Simulation summary

r2SCAN+rVV10 gives an I atom (bonded to Hf of the surface; accepting an H bond from O) of reacted HI (split into I (on Hf) and H (on O)) on HfO₂(-111) (monoclinic, clean surface) (adsorbate coverage of 0.76 per nm²) (remark: other products may be lower) a d(I–Hf_surf) of 2.96 Å, a hydrogen-bond distance to the H of the donor O–H group of 2.92 Å and a z coordinate relative to the highest non-hydrogen atom of the slab without adsorbate of 1.4 Å.